First-principles data

When CuIr7 [Fm-3m] is calculated with DFT-r2SCAN, the mass density is 20.91 g/cm³, the ΔE vs. competing phases is 79 meV per atom, the E_coh is 6.64 eV/atom and the DOS at EF is 1.18 per eV per atom.
We ran DFT-r2SCAN on Nb2CuNa3Sb2O12 [P-1] and found that its cell volume per atom is 13.3 Å3/atom.
We ran DFT-r2SCAN on the (2 1 0) surface of Al3InP4 [P-43m] and found that its surface energy γ is 1.17 J m-2.
When Nb3Te [Pm-3n] is calculated with DFT-r2SCAN, the ΔEf is -0.23 eV/atom.